First-principles data

| crystal | symmetry | system | method | remark | result | lab value |
|---|---|---|---|---|---|---|
| MoNiB2 | - | (001) film, about 13 Å thick (on the ordered crystal's own axes), with Ir for the outermost Ni | PBEsol | - | density of states within about 0.2 eV of the Fermi level 0.383 states/eV per atom | - |
| rhombohedral Ca2Ga2SrZn2 | R-3m | (11-20) surface plane, 6.7 Å film | r2SCAN | - | density of states within about 0.2 eV of the Fermi level 0.792 states/eV per atom | - |
| tetragonal MgMo2Si2 | P4/mbm | - | PBEsol | - | density of states within about 0.2 eV of the Fermi level 0.233 states/eV per atom; shear modulus (Hill average) 114.5 GPa; Young's modulus (Hill average) 284.3 GPa; elastic constant C11 304.3 GPa; elastic constant C12 97.78 GPa; elastic constant C13 126.4 GPa | - |
| hexagonal In3Mg4 | P63/m | (0001) surface plane, 10.6 Å film | HSE06 | doubtful | density of states within about 0.2 eV of the Fermi level 0.259 states/eV per atom | - |
| tetragonal Sb3Ti5 | I4/mcm | (101) surface plane, 9.6 Å film | HSE06 | - | density of states within about 0.2 eV of the Fermi level 0.498 states/eV per atom | - |
| UPt3 | P63/mmc | - | HSE06 | - | density of states within about 0.2 eV of the Fermi level 0.523 states/eV per atom; spin polarisation near the Fermi level 68.74 %; largest spin moment on one atom 1.601 μB | ordered moment = 0.02 μB (single crystal, for U, approximate, neutron diffraction) |
| RhAg3Zn4 | P4/mmm | - | r²SCAN+D3(BJ)-ATM | - | density of states within about 0.2 eV of the Fermi level 0.245 states/eV per atom | - |
| ScPt2Si2 | P4/nmm | (100) surface, 5.8 Å film | r2SCAN | doubtful | density of states within about 0.2 eV of the Fermi level 0.585 states/eV per atom | - |
| tetragonal Fe2MnNiPt2 | P4/mmm | - | r2SCAN | not the ground state | density of states within about 0.2 eV of the Fermi level 0.649 states/eV per atom; spin polarisation near the Fermi level -51.43 %; largest spin moment on one atom 3.880 μB | - |
| orthorhombic C5Ta3W2 | Immm | (010) surface plane, 6.6 Å film | r2SCAN | - | density of states within about 0.2 eV of the Fermi level 0.520 states/eV per atom | - |
| NiAuIn4 | P4/mmm | - | HSE06 | - | density of states within about 0.2 eV of the Fermi level 0.299 states/eV per atom | - |
| InZnZr2 | - | (100)-oriented slab, about 11 Å thick ({110} on the underlying tetragonal axes), with Cd for the outermost In | vdW-DF-cx | - | density of states within about 0.2 eV of the Fermi level 1.122 states/eV per atom | - |
| cubic HgTl | Pm-3m | (110) surface plane, 5.3 Å film | r²SCAN+SOC | - | density of states within about 0.2 eV of the Fermi level 0.595 states/eV per atom | - |
| orthorhombic MoV3 | Cmcm | (010) surface plane, 12.6 Å film | PBEsol | - | density of states within about 0.2 eV of the Fermi level 1.392 states/eV per atom | - |
| orthorhombic CuMg5Rh6 | Immm | (001) surface plane, 13.0 Å film | PBEsol | - | density of states within about 0.2 eV of the Fermi level 1.140 states/eV per atom | - |
| monoclinic MnTi4Zr | C2/m | (110) surface plane, 7.8 Å film | optPBE-vdW | doubtful: the cells may differ in a second way, such as a distortion that only some of them made, so their differences needn't come from the stated change | density of states within about 0.2 eV of the Fermi level 1.479 states/eV per atom | - |
| Mg4Sn3 | Immm | - | vdW-DF2 | - | density of states within about 0.2 eV of the Fermi level 0.386 states/eV per atom | - |
| trigonal CS2V2 | P-3m1 | - | r2SCAN | - | density of states within about 0.2 eV of the Fermi level 0.311 states/eV per atom | - |
| rhombohedral GaO2V | R-3m | (11-20) surface plane, 8.3 Å film | PBEsol | - | density of states within about 0.2 eV of the Fermi level 0.310 states/eV per atom | - |
| Cu2Si2Y | - | (100)-oriented slab, about 8 Å thick, with Ag for the outermost Cu | PBEsol | - | density of states within about 0.2 eV of the Fermi level 0.471 states/eV per atom | - |
| monoclinic La3PSe2 | C2/m | (010) surface plane, 19.1 Å film | PBEsol | - | density of states within about 0.2 eV of the Fermi level 0.488 states/eV per atom | - |
| orthorhombic AlLaZn | Imm2 | (100) surface plane, 4.6 Å film | HSE06 | - | density of states within about 0.2 eV of the Fermi level 0.887 states/eV per atom | - |
| tetragonal Ir3Rh5 | P4/mmm | - | optB88-vdW | - | density of states within about 0.2 eV of the Fermi level 1.123 states/eV per atom | - |
| monoclinic AlCu | P21/m | - | r2SCAN | - | density of states within about 0.2 eV of the Fermi level 0.242 states/eV per atom; mean Fermi velocity 10.27 10⁵ m/s | - |